First-principles data

| Crystal | Functional | Interface spacing [Å] |
|---|---|---|
| Rh(001) on a MgGa2O4(001) substrate | r²SCAN+rVV10 | 2.20 |
| Ni(111) on a MgTiO3(10−14) substrate | r²SCAN+rVV10 | 1.50 |
| Pt(001) on a La2SiO5(−101) substrate | r²SCAN+rVV10 | 1.88 |
| Pt(001) on a LaGaO3(120) substrate | r²SCAN+rVV10 | 1.85 |
| Rh(001) on SnO2-ended BaSnO3(001) (cubic perovskite structure) | r²SCAN+rVV10 | 2.07 |
| Mo(110) on a ZnO(11−20) substrate | r²SCAN+rVV10 | 1.33 |
| Ni(001) on a CaWO4(112) substrate | r²SCAN+rVV10 | 1.33 |
| Ni(001) on Y2SiO5(001) (X2 oxyorthosilicate structure) | r²SCAN+rVV10 | 2.05 |
| Ru(0001) on a MgGa2O4(001) substrate | r²SCAN+rVV10 | 2.21 |
| TiN(001) on a LiTaO3(10−10) substrate | r²SCAN+rVV10 | 1.80 |
| Pd(001) on a Pb-terminated PbTiO3(100) substrate | r²SCAN+rVV10 | 2.29 |
| W(110) on a Ta2O5(100) substrate | r²SCAN+rVV10 | 1.62 |